Simulation summary

1. V$_2$PtSi$_2$ (Immm, No. 71), on the lattice of V2NiSi2: r²SCAN lowest optical phonon at the zone centre (negative if imaginary) 105.4 cm⁻¹
2. InSbS3 (C2/m), +1% biaxial strain in the (100) plane: r2SCAN+D3(BJ) lowest optical phonon at the zone centre (negative if imaginary) -36.89 cm⁻¹
3. GaAl$_3$P$_2$Sb$_2$ (Cm, No. 8): r²SCAN lowest optical phonon at the zone centre (negative if imaginary) 59.69 cm⁻¹
4. Ba$_3$Sr$_3$As$_2$PBr$_3$ (Cm, No. 8), +3.6% biaxial strain in the (010) plane: GGA-PBEsol lowest optical phonon at the zone centre (negative if imaginary) 41.36 cm⁻¹
5. CsNa$_2$Bi (Fm$\bar{3}$m, No. 225): SOGGA lowest optical phonon at the zone centre (negative if imaginary) 53.42 cm⁻¹
6. V4CoAg (P4/mmm): HSE06 lowest optical phonon at the zone centre (negative if imaginary) 45.67 cm⁻¹
7. YLi$_5$F$_8$ (I$\bar{4}$m2, No. 119), on the lattice of LaLi5F8: SevenNet-l3i5 (machine-learned potential) lowest optical phonon at the zone centre (negative if imaginary) -79.82 cm⁻¹
8. AlPtS$_2$ (R$\bar{3}$m, No. 166): PET-OMAD-S (machine-learned potential) lowest optical phonon at the zone centre (negative if imaginary) 86.61 cm⁻¹
9. Zr$_5$TiSn$_2$ (I4/mmm, No. 139): PET-OMat-S (machine-learned potential) lowest optical phonon at the zone centre (negative if imaginary) 59.84 cm⁻¹
10. ZrSn$_2$S$_4$Se$_2$ (P3m1, No. 156), +3% uniaxial strain along [11-20]: r2SCAN+D3(BJ) lowest optical phonon at the zone centre (negative if imaginary) 20.77 cm⁻¹
11. PtCdAg2 (P4mm): GGA-PBEsol lowest optical phonon at the zone centre (negative if imaginary) 77.70 cm⁻¹, resistivity from phonons at 300 K (in the basal plane) 3.793 μΩ cm, resistivity from phonons at 300 K (along c) 3.361 μΩ cm, electron-phonon coupling constant λ 0.157, electrons' mean free path at 300 K 30.60 nm
12. Be$_3$MgSeTe$_3$ (R3m, No. 160), -1.6% uniaxial strain along [0001]: PET-OMat-S (machine-learned potential) lowest optical phonon at the zone centre (negative if imaginary) 35.94 cm⁻¹
13. YSc$_2$InN$_4$ (P4/mmm, No. 123), +2% biaxial strain in the (001) plane, other dimensions held: r²SCAN (remark: doubtful) lowest optical phonon at the zone centre (negative if imaginary) -67.49 cm⁻¹
14. HgSb2Se2Cl2 (C2/m): PET-OMAD-S+D3(BJ) (machine-learned potential) lowest optical phonon at the zone centre (negative if imaginary) 27.42 cm⁻¹
15. ZrP$_2$O$_6$F$_2$ (P$\bar{3}$m1, No. 164): HSE06+D3 lowest optical phonon at the zone centre (negative if imaginary) 51.10 cm⁻¹
16. Zn$_2$Ge$_2$P$_2$SbAs (P1, No. 1), +2.4% biaxial strain in the (001) plane: HSE06 lowest optical phonon at the zone centre (negative if imaginary) 76.41 cm⁻¹